Q: What does DD-RSH-CAM with spin-orbit coupling give for LiSr$_{4}$B$_{3}$N$_{6}$ in Im$\bar{3}$m, #229?
A: The calculated E$_{g}$^dir − E$_{g}$ (DD-RSH-CAM) is 1.01 eV.

Task: estimate the r²SCAN result for orthorhombic NiSe$_{2}$.
Answer: modulus of rigidity (G) 49 GPa and elastic modulus 122 GPa

Task: estimate the r²SCAN result for the (131) surface plane of MoIr$_{5}$ in Cmmm, #65.
Answer: surface energy per unit area 2.61 J/m^2

Q: What does HSE06 with spin-orbit coupling where it matters, averaged at 300 K, over all directions give for SrSnS$_{3}$ in Pnma, #62?
A: The ⟨m$_{h}$*⟩ (HSE06) is 0.94 m_0.

Task: estimate the HSE06 result for ordered BeSiSb$_{0.125}$As$_{0.375}$P$_{1.5}$ in C2, #5.
Answer: calculated band gap in the presence of spin-orbit coupling 1.44 eV, theoretical density 3.03 g cm⁻³ and signed distance to the hull of all other phases (positive above) 22 meV/atom

Q: What does rev-vdW-DF2 give for CdSbBr in P2$_{1}$/m, #11?
A: The E$_{form}$ is -0.40 eV atom⁻¹.

Task: estimate the r2SCAN+rVV10 result for Mn$_{2}$NbS$_{6}$ in C2/m, #12.
Answer: volume per atom 18.9 Å^3/atom

Task: estimate the r²SCAN result for Li$_{7}$TaO$_{6}$ in R3, #146.
Answer: volume per atom 9.2 Å^3/atom

Q: What does r²SCAN give for Pm$_{2}$InTe in Fm$\bar{3}$m, #225?
A: The theoretical density is 7.61 g cm⁻³, the signed distance to the hull of all other phases (positive above) is 393 meV/atom and the total density of states (TDOS) at E$_{F}$ is 1.03 per eV per atom.

Task: estimate the DD-r2SCANH with spin-orbit coupling result for CdGa$_{2}$SiN$_{4}$ in I$\bar{4}$2m, #121.
Answer: calculated band gap 3.28 eV

Q: What does r²SCAN give for LaPd$_{6}$Sn$_{4}$ in P$\bar{6}$m2, #187?
A: The volume per atom is 19.5 Å^3/atom.

Task: estimate the HSE06 result for PrSc$_{11}$Al$_{12}$N$_{24}$ in Pm, #6 (remark: 4f levels left out).
Answer: calculated band gap 3.94 eV

Q: What does HSE06+D3 give for Ge$_{3}$Se$_{2}$S in Pnma, #62?
A: The calculated min. direct gap is 1.53 eV, the calculated band gap in the presence of spin-orbit coupling is 1.51 eV, the theoretical density is 4.99 g cm⁻³ and the signed distance to the hull of all other phases (positive above) is 4 meV/atom.

Task: estimate the r2SCAN+rVV10 result for MgZnS2 in P-4m2.
Answer: theoretical density 3.06 g cm⁻³, signed distance to the hull of all other phases (positive above) 46 meV/atom and cohesive energy of the solid 3.70 eV atom⁻¹

In experiments on ZrTi2O6 (srilankite, Pbcn), the density is 4.77 g/cm³.
Task: estimate the r²SCAN result for ZrTi$_{2}$O$_{6}$ in P1, #1.
Answer: theoretical density 4.79 g cm⁻³, signed distance to the hull of all other phases (positive above) 32 meV/atom and cohesive energy of the solid 7.00 eV atom⁻¹

Q: What does r2SCAN+rVV10 give for CaPr$_{2}$Te$_{4}$ in I$\bar{4}$2d, #122?
A: The E$_{form}$ is -1.77 eV atom⁻¹.